a 3-atom Mg cluster on monolayer 1T-HfS2, lowest flat-lying form
functional: r2SCAN+rVV10
smallest Mg-Mg separation within the cluster: 3.21 Å
minimum distance to surface S atoms: 2.48 Å
total Hirshfeld spin moment of the cluster: 0.0 μB
binding energy of the cluster to the surface, relative to the free cluster in the same frozen geometry (positive if bound): 3.49 eV

adsorbed magnesium cluster of 4 atoms on clean TaC(100), lowest flat-lying form
functional: r2SCAN+rVV10
smallest Mg-Mg separation within the cluster: 3.06 Å
minimum distance to surface C atoms: 2.19 Å
total Hirshfeld spin moment of the cluster: 0.0 μB
binding energy of the cluster to the surface, relative to the free cluster in the same frozen geometry (positive if bound): 7.10 eV